Calculations on $\mathrm{Ga_{Pb}}$ in CsKMgPb in Pm, #6 (1/12 substitution) with DFT (PBEsol) yield a substitutional energy of 1.05 eV.

With DFT-LDA, we obtain for $\mathrm{Si_{Sb}}$ in BiSbTe in Pnma, #62 (1/8 substitution) (remark: doubtful: it includes the strain energy of another functional's geometry) a substitutional energy of 0.91 eV.

With DFT (PBEsol), we obtain for $\mathrm{In_{Si}}$ (5-fold site) in Ca$_2$Zn$_4$GeSi$_3$ in C222, #21 (1/9 substitution) a substitutional energy of 0.54 eV.

Calculations on $\mathrm{Pt_{Zn}}$ (6-fold site) in Zn$_2$TiO$_4$ in P4$_3$22, #95 (1/8 substitution) with r2SCAN meta-GGA yield a substitutional energy of 4.08 eV.

With DFT (PBEsol), we obtain for $\mathrm{Ti_{Y}}$ in delafossite YCuO$_2$ in R-3m, #166 (1/7 substitution) a substitutional energy of 2.39 eV.

With HSE06 hybrid DFT, we obtain for $\mathrm{Co_{Pt}}$ (4-fold site) in Pt$_2$Si in P31m, #157 (1/18 substitution) a substitutional energy of 1.36 eV.

With MS1, we obtain for $\mathrm{I_{S}}$ (site 4 of 4) in TaPt$_3$S$_4$Se$_4$ in P3m1, #156 (1/12 substitution) (remark: doubtful: it includes the strain energy of another functional's geometry) a substitutional energy of 0.52 eV.

With DFT (PBEsol), we obtain for $\mathrm{Mo_{Pt}}$ in L1₂-ordered Pt$_3$Ag (1/24 substitution) (remark: doubtful) a substitutional energy of -0.39 eV.

With DFT (PBEsol), we obtain for $\mathrm{F_{O}}$ in BaIn$_2$O$_4$ in I4$_1$/amd, #141 (1/16 substitution) a substitutional energy of -0.52 eV.

With HSE06 hybrid DFT, we obtain for $\mathrm{Si_{As}}$ (site 2 of 2) in Cs$_2$As$_3$ in Fmmm, #69 (1/18 substitution) a substitutional energy of 0.97 eV.

With HSE06 hybrid DFT, we obtain for Pd substituting for Ru in RuAl2 in I4/mmm (1 in 16) a substitutional energy of 1.10 eV.

With rMS-RPBEl, we obtain for Ta substituting for Mo in ZrMo2B4 in C2/m (1 in 10) (remark: doubtful: it includes the strain energy of another functional's geometry) a substitutional energy of -0.86 eV.

Calculations on $\mathrm{F_{O}}$ (site 1 of 4) in Sc$_2$PbZrO$_6$ in Pmn2$_1$, #31 (1/24 substitution) with r2SCAN+rVV10 (remark: doubtful: it includes the strain energy of another functional's geometry) yield a substitutional energy of 1.10 eV.

With HSE06 hybrid DFT, we obtain for $\mathrm{P_{N}}$ in La$_2$ZnN$_2$ in I4/mmm, #139 (1/10 substitution) (remark: doubtful: it includes the strain energy of another functional's geometry) a substitutional energy of 0.31 eV.

With DFT (PBEsol), we obtain for $\mathrm{Hf_{Cu}}$ in SrCu$_2$O$_3$ in Cmmm, #65 (1/12 substitution) (remark: doubtful: two programs disagree under PBEsol) a substitutional energy of -6.04 eV.

With r2SCAN meta-GGA, we obtain for B substituting for P (4-fold site) in Sr2MnPt7P3 in F222 (1 in 6) a substitutional energy of 2.27 eV.

With BEEF-vdW, we obtain for $\mathrm{Zr_{Ta}}$ in TaMoAs$_4$ in Cm, #8 (1/6 substitution) a substitutional energy of -0.97 eV.

Calculations on $\mathrm{Ge_{Ga}}$ in Nb$_2$GaC MAX phase in P6$_3$/mmc, #194 (1/8 substitution) with DFT (PBEsol) yield a substitutional energy of -0.03 eV.

With PET-OMat-S (machine-learned potential), we obtain for Sn substituting for As (next to 3 Hf and 3 Ta) in HfTa3C2As2 in P3m1 (1 in 8) a substitutional energy of 1.84 eV.

Calculations on $\mathrm{Lu_{Sr}}$ in Sr$_2$SnO$_4$ in P4$_2$/ncm, #138 (1/8 substitution) with r2SCAN meta-GGA yield a substitutional energy of 0.49 eV.

With r2SCAN meta-GGA, we obtain for $\mathrm{In_{Pd}}$ in B2 ScPd (1/16 substitution) a substitutional energy of 1.04 eV.

With PET-OMat-S (machine-learned potential), we obtain for $\mathrm{Sr_{Ba}}$ (4-fold site) in palmierite-type Ba$_3$Nb$_2$O$_8$ (1/6 substitution) a substitutional energy of 0.09 eV.

With HSE06 hybrid DFT, we obtain for $\mathrm{As_{Sn}}$ (site 2 of 2) in ScRu$_4$Sn$_3$ in I4/mmm, #139 (1/12 substitution) (remark: doubtful) a substitutional energy of 0.51 eV.

Calculations on $\mathrm{S_{Se}}$ (next to 1 In) in YInSe$_3$ in R3m, #160 (1/21 substitution) with rVV10 yield a substitutional energy of -0.52 eV.